Computed values

When an In atom (bonded to 5 O; to 6 O without the defect; 2.28 Å from the defect) at an O vacancy (charge +2; the missing O was bonded to 2 In and 1 Zn; nearest metals Zn at 2.2 Å, In at 2.3 Å, In at 2.9 Å, Ga at 3.0 Å and In at 3.6 Å) in amorphous In-Ga-Zn oxide (In:Ga:Zn = 10:1:1) is calculated with r2SCAN meta-GGA (remark: not checked against measurements; a learned potential made the glass; without the cell's charged background, about 0.2 eV higher per unit of positive charge; with the core hole its sign may differ), the ΔEB(In 1s, initial state) with respect to the pristine-film In average is 0.12 eV and the initial-state contribution to the In 1s binding energy shift, referenced to the same atom with no defect present is 0.13 eV. We ran r2SCAN meta-GGA on an In atom (bonded to 5 O; to 6 O without the defect; 2.58 Å from the defect) at an O vacancy holding one H (charge +1; as H on metal; the missing O was bonded to 2 In and 2 Zn; nearest metals Zn at 2.2 Å, Zn at 2.3 Å, In at 2.3 Å, In at 2.6 Å and In at 3.0 Å) in amorphous In-Zn oxide (In:Zn = 2:1) (remark: not checked against measurements; a learned potential made the glass; without the cell's charged background, about 0.2 eV higher per unit of positive charge; with the core hole its sign may differ) and found that its ΔEB(In 1s, initial state) with respect to the pristine-film In average is 0.00 eV and its initial-state contribution to the In 1s binding energy shift, referenced to the same atom with no defect present is 0.17 eV.